Relaxed structures from a DFT study of RuCl2(CO)3 adsorbed on Ru(0001) precovered with 3.9 Cl per nm²

They can include metastable forms and reference structures, such as a clean host or a free molecule. Learned potentials proposed many of the starting structures, and made any amorphous part.

A slab (C3Cl6O3Ru65), relaxed in rev-vdW-DF2 with the first 32 atoms held:
77
Lattice="10.8425 0 0 -5.4212 9.3898 0 0 0 25" pbc="T T F"
Ru 0 1.565 6
Ru 2.711 1.565 6
Ru 5.421 1.565 6
Ru 8.132 1.565 6
Ru -1.355 3.912 6
Ru 1.355 3.912 6
Ru 4.066 3.912 6
Ru 6.777 3.912 6
Ru -2.711 6.26 6
Ru 0 6.26 6
Ru 2.711 6.26 6
Ru 5.421 6.26 6
Ru -4.066 8.607 6
Ru -1.355 8.607 6
Ru 1.355 8.607 6
Ru 4.066 8.607 6
Ru 1.355 0.783 8.138
Ru 4.066 0.783 8.138
Ru 6.777 0.783 8.138
Ru 9.487 0.783 8.138
Ru 0 3.13 8.138
Ru 2.711 3.13 8.138
Ru 5.421 3.13 8.138
Ru 8.132 3.13 8.138
Ru -1.355 5.477 8.138
Ru 1.355 5.477 8.138
Ru 4.066 5.477 8.138
Ru 6.777 5.477 8.138
Ru -2.711 7.825 8.138
Ru 0 7.825 8.138
Ru 2.711 7.825 8.138
Ru 5.421 7.825 8.138
Ru 0.008 1.555 10.276
Ru 2.708 1.558 10.26
Ru 5.436 1.561 10.265
Ru 8.152 1.555 10.288
Ru -1.357 3.896 10.269
Ru 1.363 3.907 10.267
Ru 4.063 3.91 10.253
Ru 6.786 3.906 10.264
Ru 5.423 6.249 10.255
Ru -2.711 6.269 10.277
Ru 0.004 6.262 10.272
Ru 2.718 6.263 10.276
Ru -4.059 8.617 10.278
Ru -1.359 8.595 10.272
Ru 1.37 8.604 10.275
Ru 4.065 8.619 10.267
Ru 1.322 0.785 12.344
Ru 4.075 0.758 12.305
Ru 6.761 0.772 12.32
Ru 2.722 3.117 12.314
Ru 5.399 3.135 12.304
Ru 0.019 3.156 12.326
Ru 8.096 3.154 12.329
Ru 4.062 5.444 12.326
Ru 6.793 5.44 12.312
Ru -1.337 5.483 12.31
Ru 1.337 5.471 12.314
Ru 2.728 7.819 12.339
Ru 0.005 7.852 12.327
Ru 5.415 7.868 12.301
Ru -2.737 7.825 12.369
Ru 9.502 0.799 12.527
Cl 4.044 3.683 14.282
Cl 0.099 4.726 14.269
Cl -0.004 9.383 14.26
Cl 7.503 4.353 14.367
Cl 3.995 7.212 14.384
C 9.131 0.997 14.477
Cl -3.205 7.828 14.723
Ru -5.308 9.238 14.699
C 1.116 1.353 15.122
O 8.41 1.422 15.309
O 1.689 2.222 15.632
C 5.139 9.058 16.576
O 4.885 9.029 17.695

A slab (C3Cl6O3Ru65), relaxed in rev-vdW-DF2 with the first 32 atoms held:
77
Lattice="10.8425 0 0 -5.4212 9.3898 0 0 0 25" pbc="T T F"
Ru 0 1.565 6
Ru 2.711 1.565 6
Ru 5.421 1.565 6
Ru 8.132 1.565 6
Ru -1.355 3.912 6
Ru 1.355 3.912 6
Ru 4.066 3.912 6
Ru 6.777 3.912 6
Ru -2.711 6.26 6
Ru 0 6.26 6
Ru 2.711 6.26 6
Ru 5.421 6.26 6
Ru -4.066 8.607 6
Ru -1.355 8.607 6
Ru 1.355 8.607 6
Ru 4.066 8.607 6
Ru 1.355 0.783 8.138
Ru 4.066 0.783 8.138
Ru 6.777 0.783 8.138
Ru 9.487 0.783 8.138
Ru 0 3.13 8.138
Ru 2.711 3.13 8.138
Ru 5.421 3.13 8.138
Ru 8.132 3.13 8.138
Ru -1.355 5.477 8.138
Ru 1.355 5.477 8.138
Ru 4.066 5.477 8.138
Ru 6.777 5.477 8.138
Ru -2.711 7.825 8.138
Ru 0 7.825 8.138
Ru 2.711 7.825 8.138
Ru 5.421 7.825 8.138
Ru 5.425 6.243 10.244
Ru 0.008 1.555 10.278
Ru 2.706 1.559 10.27
Ru 5.436 1.56 10.264
Ru 8.151 1.555 10.285
Ru -1.356 3.9 10.269
Ru 1.364 3.907 10.265
Ru 4.066 3.915 10.257
Ru 6.788 3.905 10.261
Ru -2.708 6.27 10.279
Ru 0.004 6.263 10.271
Ru 2.721 6.266 10.274
Ru -4.057 8.618 10.27
Ru -1.365 8.596 10.277
Ru 1.368 8.606 10.272
Ru 4.063 8.618 10.262
Ru 4.08 0.76 12.308
Ru 6.762 0.772 12.318
Ru 2.737 3.136 12.309
Ru 5.406 3.136 12.299
Ru 0.014 3.164 12.322
Ru 8.099 3.151 12.325
Ru 6.798 5.441 12.311
Ru -1.336 5.486 12.312
Ru 1.339 5.473 12.311
Ru 4.068 5.466 12.338
Ru 2.725 7.818 12.337
Ru 0.004 7.854 12.326
Ru 5.41 7.866 12.28
Ru 1.338 0.828 12.409
Ru -2.74 7.822 12.377
Ru 9.493 0.788 12.507
Cl 4.108 3.719 14.271
Cl 0.11 4.72 14.268
Cl -0.006 9.38 14.261
Cl 7.533 4.339 14.361
Cl 3.898 7.179 14.408
C 9.192 0.955 14.499
C 1.305 1.295 14.588
Ru 5.538 9.162 14.595
Cl -3.247 7.739 14.737
O 8.464 1.397 15.315
O 1.845 2.094 15.264
C 5.337 9.321 16.516
O 10.647 0.12 17.642

A slab (C3Cl6O3Ru65), relaxed in rev-vdW-DF2 with the first 32 atoms held:
77
Lattice="10.8425 0 0 -5.4212 9.3898 0 0 0 25" pbc="T T F"
Ru 0 1.565 6
Ru 2.711 1.565 6
Ru 5.421 1.565 6
Ru 8.132 1.565 6
Ru -1.355 3.912 6
Ru 1.355 3.912 6
Ru 4.066 3.912 6
Ru 6.777 3.912 6
Ru -2.711 6.26 6
Ru 0 6.26 6
Ru 2.711 6.26 6
Ru 5.421 6.26 6
Ru -4.066 8.607 6
Ru -1.355 8.607 6
Ru 1.355 8.607 6
Ru 4.066 8.607 6
Ru 1.355 0.783 8.138
Ru 4.066 0.783 8.138
Ru 6.777 0.783 8.138
Ru 9.487 0.783 8.138
Ru 0 3.13 8.138
Ru 2.711 3.13 8.138
Ru 5.421 3.13 8.138
Ru 8.132 3.13 8.138
Ru -1.355 5.477 8.138
Ru 1.355 5.477 8.138
Ru 4.066 5.477 8.138
Ru 6.777 5.477 8.138
Ru -2.711 7.825 8.138
Ru 0 7.825 8.138
Ru 2.711 7.825 8.138
Ru 5.421 7.825 8.138
Ru -1.364 3.921 10.245
Ru 0.014 1.551 10.26
Ru 2.707 1.569 10.274
Ru 5.426 1.562 10.269
Ru 8.129 1.565 10.268
Ru 1.374 3.908 10.273
Ru 4.066 3.905 10.255
Ru 6.784 3.903 10.265
Ru 0.012 6.245 10.277
Ru -2.703 6.261 10.266
Ru 2.703 6.258 10.276
Ru 5.431 6.268 10.272
Ru -4.06 8.618 10.294
Ru -1.37 8.608 10.271
Ru 1.362 8.601 10.262
Ru 4.072 8.606 10.273
Ru 4.089 0.778 12.332
Ru 6.758 0.773 12.316
Ru 9.481 0.792 12.317
Ru 0.022 3.121 12.289
Ru 2.686 3.088 12.341
Ru 5.418 3.144 12.319
Ru 8.148 3.12 12.315
Ru 4.067 5.443 12.302
Ru -1.38 5.499 12.324
Ru 6.767 5.457 12.315
Ru -2.711 7.78 12.337
Ru 0.018 7.838 12.3
Ru 2.741 7.827 12.331
Ru 5.386 7.836 12.34
Ru 1.356 5.453 12.363
Ru 1.368 0.795 12.516
Cl 5.48 0.02 14.258
Cl 9.432 2.366 14.33
Cl 5.468 4.636 14.256
Cl -2.119 6.551 14.373
Cl 3.988 7.82 14.381
C 1.358 0.423 14.503
Ru 1.26 2.522 14.714
Cl 1.212 5.07 14.714
C 3.019 2.491 15.271
O -3.989 8.953 15.31
O 4.049 2.433 15.794
C 0.731 2.335 16.554
O 0.472 2.166 17.661

A slab (C3Cl6O3Ru65), relaxed in rev-vdW-DF2 with the first 32 atoms held:
77
Lattice="10.8425 0 0 -5.4212 9.3898 0 0 0 25" pbc="T T F"
Ru 0 1.565 6
Ru 2.711 1.565 6
Ru 5.421 1.565 6
Ru 8.132 1.565 6
Ru -1.355 3.912 6
Ru 1.355 3.912 6
Ru 4.066 3.912 6
Ru 6.777 3.912 6
Ru -2.711 6.26 6
Ru 0 6.26 6
Ru 2.711 6.26 6
Ru 5.421 6.26 6
Ru -4.066 8.607 6
Ru -1.355 8.607 6
Ru 1.355 8.607 6
Ru 4.066 8.607 6
Ru 1.355 0.783 8.138
Ru 4.066 0.783 8.138
Ru 6.777 0.783 8.138
Ru 9.487 0.783 8.138
Ru 0 3.13 8.138
Ru 2.711 3.13 8.138
Ru 5.421 3.13 8.138
Ru 8.132 3.13 8.138
Ru -1.355 5.477 8.138
Ru 1.355 5.477 8.138
Ru 4.066 5.477 8.138
Ru 6.777 5.477 8.138
Ru -2.711 7.825 8.138
Ru 0 7.825 8.138
Ru 2.711 7.825 8.138
Ru 5.421 7.825 8.138
Ru -1.356 8.603 10.25
Ru 4.067 8.604 10.221
Ru -0.006 1.543 10.289
Ru 2.716 1.565 10.267
Ru 5.425 1.566 10.287
Ru 8.15 1.563 10.29
Ru -1.359 3.9 10.265
Ru 1.374 3.913 10.263
Ru 4.075 3.916 10.282
Ru 6.781 3.907 10.266
Ru -2.722 6.262 10.265
Ru 0.007 6.257 10.258
Ru 2.728 6.255 10.262
Ru 5.431 6.265 10.291
Ru -4.085 8.602 10.292
Ru 1.365 8.608 10.262
Ru 4.067 0.746 12.321
Ru 1.396 0.819 12.344
Ru 2.722 3.095 12.321
Ru 5.441 3.146 12.336
Ru 8.105 3.138 12.333
Ru 0.001 3.162 12.3
Ru -1.341 5.462 12.29
Ru 1.341 5.497 12.31
Ru 6.78 5.455 12.331
Ru -2.684 7.829 12.309
Ru -0.003 7.828 12.296
Ru 2.719 7.83 12.284
Ru 6.803 0.743 12.365
Ru 9.513 0.805 12.42
Ru 4.033 5.498 12.364
Ru 5.445 7.827 12.434
Cl 6.768 3.917 14.275
Cl -0.069 4.806 14.254
Cl -1.365 8.434 14.258
Cl 2.165 1.978 14.384
C 9.72 1.092 14.488
C 5.787 7.824 14.488
Cl 3.397 5.97 14.647
Ru 3.882 8.52 14.555
Cl 6.999 0.199 14.721
O -0.962 1.995 15.231
O -4.2 7.493 15.231
C 4.099 8.588 16.495
O 4.3 8.67 17.619

A slab (C3Cl6O3Ru65), relaxed in rev-vdW-DF2 with the first 32 atoms held:
77
Lattice="10.8425 0 0 -5.4212 9.3898 0 0 0 25" pbc="T T F"
Ru 0 1.565 6
Ru 2.711 1.565 6
Ru 5.421 1.565 6
Ru 8.132 1.565 6
Ru -1.355 3.912 6
Ru 1.355 3.912 6
Ru 4.066 3.912 6
Ru 6.777 3.912 6
Ru -2.711 6.26 6
Ru 0 6.26 6
Ru 2.711 6.26 6
Ru 5.421 6.26 6
Ru -4.066 8.607 6
Ru -1.355 8.607 6
Ru 1.355 8.607 6
Ru 4.066 8.607 6
Ru 1.355 0.783 8.138
Ru 4.066 0.783 8.138
Ru 6.777 0.783 8.138
Ru 9.487 0.783 8.138
Ru 0 3.13 8.138
Ru 2.711 3.13 8.138
Ru 5.421 3.13 8.138
Ru 8.132 3.13 8.138
Ru -1.355 5.477 8.138
Ru 1.355 5.477 8.138
Ru 4.066 5.477 8.138
Ru 6.777 5.477 8.138
Ru -2.711 7.825 8.138
Ru 0 7.825 8.138
Ru 2.711 7.825 8.138
Ru 5.421 7.825 8.138
Ru 2.717 1.564 10.249
Ru 4.066 8.597 10.229
Ru 0.004 1.554 10.253
Ru 5.435 1.555 10.278
Ru 8.127 1.567 10.256
Ru -1.346 3.909 10.271
Ru 1.348 3.924 10.298
Ru 4.065 3.916 10.265
Ru 6.774 3.906 10.265
Ru -2.708 6.264 10.27
Ru 0.014 6.256 10.277
Ru 2.715 6.256 10.263
Ru 5.422 6.28 10.298
Ru -4.087 8.587 10.294
Ru -1.348 8.608 10.267
Ru 1.367 8.609 10.279
Ru 1.39 0.786 12.31
Ru 4.046 0.807 12.313
Ru 9.501 0.82 12.294
Ru -0.003 3.104 12.348
Ru 2.702 3.111 12.31
Ru 5.402 3.156 12.316
Ru 8.132 3.152 12.3
Ru -1.351 5.449 12.312
Ru 4.083 5.438 12.339
Ru 1.387 5.505 12.348
Ru 6.807 5.475 12.316
Ru -2.673 7.827 12.327
Ru -0.035 7.833 12.317
Ru 2.701 7.801 12.341
Ru 6.796 0.785 12.369
Ru 5.405 7.844 12.463
C 10.011 1.26 14.213
Cl 2.686 1.573 14.269
Cl -2.612 4.586 14.266
Cl 4.861 4.33 14.377
Cl -1.347 7.786 14.372
Cl 2.112 6.707 14.457
O -0.35 2.293 14.637
C 5.563 7.825 14.571
Ru 3.822 8.902 14.602
Cl 7.007 0.693 14.742
O 6.34 7.364 15.327
C 4.072 8.986 16.512
O 4.291 9.083 17.635

A slab (Cl4Ru64), relaxed in rev-vdW-DF2 with the first 32 atoms held:
68
Lattice="10.8425 0 0 -5.4212 9.3898 0 0 0 25" pbc="T T F"
Ru 0 1.565 6
Ru 2.711 1.565 6
Ru 5.421 1.565 6
Ru 8.132 1.565 6
Ru -1.355 3.912 6
Ru 1.355 3.912 6
Ru 4.066 3.912 6
Ru 6.777 3.912 6
Ru -2.711 6.26 6
Ru 0 6.26 6
Ru 2.711 6.26 6
Ru 5.421 6.26 6
Ru -4.066 8.607 6
Ru -1.355 8.607 6
Ru 1.355 8.607 6
Ru 4.066 8.607 6
Ru 1.355 0.783 8.138
Ru 4.066 0.783 8.138
Ru 6.777 0.783 8.138
Ru 9.487 0.783 8.138
Ru 0 3.13 8.138
Ru 2.711 3.13 8.138
Ru 5.421 3.13 8.138
Ru 8.132 3.13 8.138
Ru -1.355 5.477 8.138
Ru 1.355 5.477 8.138
Ru 4.066 5.477 8.138
Ru 6.777 5.477 8.138
Ru -2.711 7.825 8.138
Ru 0 7.825 8.138
Ru 2.711 7.825 8.138
Ru 5.421 7.825 8.138
Ru 4.07 3.911 10.246
Ru 0.003 1.549 10.277
Ru 2.7 1.559 10.274
Ru 5.432 1.568 10.261
Ru 8.149 1.561 10.28
Ru -1.352 3.9 10.27
Ru 1.364 3.904 10.264
Ru 6.785 3.907 10.263
Ru -2.707 6.264 10.276
Ru 0.008 6.26 10.278
Ru 2.723 6.269 10.273
Ru 5.426 6.266 10.281
Ru -4.054 8.604 10.279
Ru -1.357 8.599 10.269
Ru 1.37 8.601 10.268
Ru 4.07 8.609 10.277
Ru 1.342 0.757 12.331
Ru 4.06 0.75 12.323
Ru 6.787 0.762 12.329
Ru 9.501 0.76 12.333
Ru 0.016 3.131 12.339
Ru 2.722 3.124 12.324
Ru 8.111 3.142 12.344
Ru 5.396 3.15 12.318
Ru -1.329 5.485 12.319
Ru 1.351 5.481 12.318
Ru 4.059 5.477 12.341
Ru 6.803 5.475 12.343
Ru -2.745 7.837 12.327
Ru 2.752 7.834 12.323
Ru 0.008 7.856 12.33
Ru 5.423 7.851 12.332
Cl 3.981 3.917 14.273
Cl 0.11 4.688 14.269
Cl 0.001 9.388 14.264
Cl 7.496 4.321 14.385
